DFT results

When Pd5CuBi2 [Pmma] is calculated with r2SCAN, the number of 4d electrons per palladium atom in filled states is 9.4, the occupied Pd 4d band center relative to the Fermi level is -2.77 eV, the number of 3d electrons per copper atom in filled states is 9.8, the occupied Cu 3d band center relative to the Fermi level is -2.49 eV, the number of 6s electrons per bismuth atom in filled states is 1.8 and the occupied Bi 6s band center relative to the Fermi level is -11.17 eV. We ran r2SCAN on Co<sub>6</sub>GaB<sub>2</sub> [Immm, orthorhombic] and found that its number of 2p electrons per boron atom in filled states is 2.8 and its occupied B 2p band center relative to the Fermi level is -5.30 eV. When SrAgZn<sub>3</sub> [Cmcm, orthorhombic] is calculated with r2SCAN, the number of 4d electrons per silver atom in filled states is 9.9, the occupied Ag 4d band center relative to the Fermi level is -5.07 eV, the number of 3d electrons per zinc atom in filled states is 10 and the occupied Zn 3d band center relative to the Fermi level is -7.43 eV. We ran r2SCAN on Gd2GeO5 [P21/c] and found that its number of 5d electrons per gadolinium atom in filled states is 1.1, its occupied Gd 5d band centre relative to the VBM is -2.40 eV, its number of 4f electrons per gadolinium atom in filled states is 7.1, its occupied Gd 4f band centre relative to the VBM is -2.19 eV, its number of 4s electrons per germanium atom in filled states is 0.5 and its occupied Ge 4s band centre relative to the VBM is -6.56 eV. When Sc6In2ON [Fm-3m] is calculated with r2SCAN, the number of 2p electrons per oxygen atom in filled states is 5.0, the occupied O 2p band center relative to the Fermi level is -6.91 eV, the number of 2p electrons per nitrogen atom in filled states is 4.2 and the occupied N 2p band center relative to the Fermi level is -4.77 eV. When Ba2CeNbO6 [I4/m] is calculated with r2SCAN+U, the number of 4d electrons per niobium atom in filled states is 2.5, the occupied Nb 4d band centre relative to the VBM is -6.09 eV, the number of 2p electrons per oxygen atom in filled states is 5.0 and the occupied O 2p band centre relative to the VBM is -4.55 eV. When KTlIn2I8 [I-4m2] is calculated with r2SCAN+rVV10, the number of 3p electrons per potassium atom in filled states is 6.0, the occupied K 3p band centre relative to the VBM is -12.78 eV, the number of 6s electrons per thallium atom in filled states is 2.0, the occupied Tl 6s band centre relative to the VBM is -3.63 eV, the number of 6p electrons per thallium atom in filled states is 0.9 and the number of 5s electrons per indium atom in filled states is 1.0. When MgFeAl<sub>9</sub> [P6<sub>3</sub>/mmc, hexagonal] is calculated with r2SCAN, the number of 3d electrons per iron atom in filled states is 7.2, the occupied Fe 3d band center relative to the Fermi level is -1.62 eV, the number of 3p electrons per aluminum atom in filled states is 2.2 and the occupied Al 3p band center relative to the Fermi level is -3.71 eV. We ran r2SCAN+rVV10 on Ba<sub>3</sub>InP<sub>3</sub> [Cmce, orthorhombic] and found that its number of 5p electrons per barium atom in filled states is 6.0, its occupied Ba 5p band centre relative to the VBM is -12.99 eV, its number of 5s electrons per indium atom in filled states is 1.1, its occupied In 5s band centre relative to the VBM is -6.06 eV, its number of 5p electrons per indium atom in filled states is 2.0 and its number of 3p electrons per phosphorus atom in filled states is 4.6. When Gd<sub>2</sub>Fe<sub>17</sub>N<sub>3</sub> [R-3m, rhombohedral] is calculated with r2SCAN, the number of 2p electrons per nitrogen atom in filled states is 4.3 and the occupied N 2p band center relative to the Fermi level is -5.43 eV. When YFe6Ge6 [Cmcm] is calculated with r2SCAN, the number of 4p electrons per germanium atom in filled states is 3.0 and the occupied Ge 4p band center relative to the Fermi level is -4.09 eV. We ran r2SCAN+U on Rb<sub>2</sub>NpO<sub>4</sub> [I4/mmm, tetragonal] and found that its number of 2p electrons per oxygen atom in filled states is 4.7 and its occupied O 2p band centre relative to the VBM is -2.03 eV. When Y<sub>3</sub>Mg<sub>3</sub>Au<sub>2</sub>Ga [P-62m, hexagonal] is calculated with r2SCAN, the number of 4p electrons per gallium atom in filled states is 3.4 and the occupied Ga 4p band center relative to the Fermi level is -2.09 eV. When Y2Pd4P3 [I-4m2] is calculated with r2SCAN, the number of 4d electrons per yttrium atom in filled states is 2.0, the occupied Y 4d band center relative to the Fermi level is -3.18 eV, the number of 4d electrons per palladium atom in filled states is 9.2, the occupied Pd 4d band center relative to the Fermi level is -3.99 eV, the number of 3p electrons per phosphorus atom in filled states is 3.8 and the occupied P 3p band center relative to the Fermi level is -4.55 eV. We ran r2SCAN on La<sub>2</sub>Mo<sub>2</sub>Si<sub>2</sub>C [C2/m, monoclinic] and found that its number of 5d electrons per lanthanum atom in filled states is 2.1, its number of 4f electrons per lanthanum atom in filled states is 0.2, its occupied La 4f band center relative to the Fermi level is -1.82 eV, its number of 4d electrons per molybdenum atom in filled states is 5.2, its occupied Mo 4d band center relative to the Fermi level is -2.35 eV and its number of 3p electrons per silicon atom in filled states is 2.9. When C<sub>8</sub>H<sub>14</sub>CdCl<sub>2</sub>N<sub>6</sub>O<sub>2</sub> [P-1, triclinic] is calculated with r2SCAN+rVV10, the number of 2p electrons per nitrogen atom in filled states is 3.7, the occupied N 2p band centre relative to the VBM is -4.67 eV, the number of 1s electrons per hydrogen atom in filled states is 0.6, the occupied H 1s band centre relative to the VBM is -5.62 eV, the number of 3p electrons per chlorine atom in filled states is 5.7 and the occupied Cl 3p band centre relative to the VBM is -1.10 eV. We ran r2SCAN+rVV10 on La<sub>4</sub>BiAs<sub>2</sub>Se [P2/m, monoclinic] and found that its number of 5d electrons per lanthanum atom in filled states is 2.0, its number of 4f electrons per lanthanum atom in filled states is 0.2, its occupied La 4f band center relative to the Fermi level is -2.05 eV, its number of 6s electrons per bismuth atom in filled states is 1.5, its occupied Bi 6s band center relative to the Fermi level is -10.65 eV and its number of 6p electrons per bismuth atom in filled states is 3.6. We ran r2SCAN on BaMo<sub>6</sub>Se<sub>8</sub> Chevrel phase and found that its number of 5p electrons per barium atom in filled states is 6.0, its occupied Ba 5p band center relative to the Fermi level is -13.43 eV, its number of 4d electrons per molybdenum atom in filled states is 5.2, its occupied Mo 4d band center relative to the Fermi level is -2.49 eV, its number of 4p electrons per selenium atom in filled states is 4.5 and its occupied Se 4p band center relative to the Fermi level is -3.34 eV. We ran r2SCAN on Ti<sub>6</sub>Fe<sub>5</sub>Ge [Immm, orthorhombic] and found that its number of 3d electrons per titanium atom in filled states is 2.9, its occupied Ti 3d band center relative to the Fermi level is -1.94 eV, its number of 3d electrons per iron atom in filled states is 6.9, its occupied Fe 3d band center relative to the Fermi level is -2.06 eV, its number of 4s electrons per germanium atom in filled states is 1.4 and its occupied Ge 4s band center relative to the Fermi level is -9.46 eV. We ran r2SCAN+rVV10 on KLiPaSe<sub>3</sub> [P2<sub>1</sub>/m, monoclinic] and found that its number of 3p electrons per potassium atom in filled states is 6.0, its occupied K 3p band centre relative to the VBM is -14.56 eV, its number of 6d electrons per protactinium atom in filled states is 2.4, its number of 5f electrons per protactinium atom in filled states is 1.8, its occupied Pa 5f band centre relative to the VBM is -1.03 eV and its number of 4p electrons per selenium atom in filled states is 4.7. When PaCuGeO [P4/nmm, tetragonal] is calculated with r2SCAN, the number of 4s electrons per germanium atom in filled states is 1.3, the occupied Ge 4s band center relative to the Fermi level is -9.02 eV, the number of 4p electrons per germanium atom in filled states is 3.1, the occupied Ge 4p band center relative to the Fermi level is -2.90 eV, the number of 2p electrons per oxygen atom in filled states is 4.6 and the occupied O 2p band center relative to the Fermi level is -6.29 eV. When MgTa<sub>2</sub>Ni<sub>9</sub> [P4/mmm, tetragonal] is calculated with r2SCAN, the number of 5d electrons per tantalum atom in filled states is 4.1, the occupied Ta 5d band center relative to the Fermi level is -4.11 eV, the number of 3d electrons per nickel atom in filled states is 8.9 and the occupied Ni 3d band center relative to the Fermi level is -2.59 eV. When MgPd3 [I4/mmm] is calculated with r2SCAN, the number of 4d electrons per palladium atom in filled states is 9.5 and the occupied Pd 4d band center relative to the Fermi level is -2.54 eV. We ran r2SCAN+rVV10 on Ba<sub>5</sub>Bi<sub>2</sub>P [C2/c, monoclinic] and found that its number of 3p electrons per phosphorus atom in filled states is 5.0 and its occupied P 3p band center relative to the Fermi level is -1.63 eV.